DFT results

Calculations on Ni4TiZrSi4 (Cmmm) with MACE-MPA-0 (machine-learned potential) yield a lowest optical phonon at the zone centre (negative if imaginary) of 108.1 cm⁻¹.

Calculations on KLiMoCl6 (F-43m) with SevenNet-l3i5 (machine-learned potential) yield a lowest optical phonon at the zone centre (negative if imaginary) of -201.2 cm⁻¹.

With PET-OMat-S (machine-learned potential), we obtain for TiMoN2 (P-6m2) a lowest optical phonon at the zone centre (negative if imaginary) of 238.1 cm⁻¹.

Calculations on H4NF (P63mc) with GGA-PBE yield a lowest optical phonon at the zone centre (negative if imaginary) of 62.69 cm⁻¹, a mean electronic relative permittivity of 1.782, a long-wavelength refractive index (mean over directions) of 1.335 and a birefringence (extraordinary less ordinary index) of 0.001. Measurements on H4NF (P63mc) find a refractive index of 1.315 (solid, at 589 nm, hexagonal).

With PET-OMat-S (machine-learned potential), we obtain for TaBGe2 (P3m1) a lowest optical phonon at the zone centre (negative if imaginary) of 101.7 cm⁻¹.

Calculations on Al3N2P (Imm2) with SevenNet-0 (machine-learned potential) yield a lowest optical phonon at the zone centre (negative if imaginary) of 172.6 cm⁻¹.

With GFN1-xTB (tight binding), we obtain for SnGeSi4 (P3m1) (uniaxial strain ∥ [1-100]: +0.75%) a lowest optical phonon at the zone centre (negative if imaginary) of 42.27 cm⁻¹.

With PET-OMat-S (machine-learned potential), we obtain for HgS (P3221) (on the lattice of HgSe) a lowest optical phonon at the zone centre (negative if imaginary) of 32.89 cm⁻¹.

Calculations on rhombohedral antimony (R-3m) ((0001) in-plane biaxial strain of -1%) with GGA-PBEsol yield a lowest optical phonon at the zone centre (negative if imaginary) of 99.73 cm⁻¹.

Calculations on GaS (gallium(II) sulfide) (R3m) (keeping the GaSe lattice) with PBE+D3(BJ) yield a lowest optical phonon at the zone centre (negative if imaginary) of 68.06 cm⁻¹.

Calculations on Hg5ZnSSe5 (Pm) with PET-OMat-S (machine-learned potential) yield a lowest optical phonon at the zone centre (negative if imaginary) of 18.41 cm⁻¹.

With SevenNet-0 (machine-learned potential), we obtain for Cs2LiSbI6 (Fm-3m) (+1.5% biaxial strain in the (001) plane) a lowest optical phonon at the zone centre (negative if imaginary) of -65.41 cm⁻¹.

With GGA-PBEsol, we obtain for rutile-type zinc fluoride (uniaxial strain ∥ [100]: +0.8%) a lowest optical phonon at the zone centre (negative if imaginary) of 57.85 cm⁻¹, a mean electronic relative permittivity of 2.572 and a long-wavelength refractive index (mean over directions) of 1.604. As measured, unstrained ZnF2 (rutile, P42/mnm) has a refractive index of 1.497 (single crystal).

Calculations on MnCoTe (F-43m) with DFT-LDA yield a lowest optical phonon at the zone centre (negative if imaginary) of 187.8 cm⁻¹.

With GGA-PBEsol, we obtain for ScAlP2 (P4/mmm) a lowest optical phonon at the zone centre (negative if imaginary) of 60.63 cm⁻¹.

Calculations on Co3Cu4Al (P3m1) with EAM (force field) yield a lowest optical phonon at the zone centre (negative if imaginary) of 33.34 cm⁻¹.

With GGA-PBE, we obtain for rhombohedral germanium telluride ((10-10) in-plane biaxial strain of -1.6%) a lowest optical phonon at the zone centre (negative if imaginary) of 94.84 cm⁻¹.

With GGA-PBEsol, we obtain for Li2InSn (Fm-3m) (external pressure of 6 GPa) a lowest optical phonon at the zone centre (negative if imaginary) of 105.2 cm⁻¹.

With PBE+D3(BJ), we obtain for tetragonal bismuth oxychloride (external pressure of 4 GPa) a lowest optical phonon at the zone centre (negative if imaginary) of 76.93 cm⁻¹ and a mean electronic relative permittivity of 6.370.

Calculations on Lu3InN4 (I4/mmm) with r2SCAN meta-GGA yield a lowest optical phonon at the zone centre (negative if imaginary) of 119.3 cm⁻¹.

With PET-OMat-S (machine-learned potential), we obtain for PbGeSi (Imma) a lowest optical phonon at the zone centre (negative if imaginary) of 28.84 cm⁻¹.

Calculations on CdHgZnTe3 (P3m1) with PET-OMat-S+D3(BJ) (machine-learned potential) yield a lowest optical phonon at the zone centre (negative if imaginary) of 15.82 cm⁻¹.

Calculations on ZnSc2S2Se2 (Cmm2) with DFT-LDA yield a lowest optical phonon at the zone centre (negative if imaginary) of 35.48 cm⁻¹.

Calculations on LaAl2Ge2 (P-3m1) with r2SCAN meta-GGA yield a lowest optical phonon at the zone centre (negative if imaginary) of 101.3 cm⁻¹.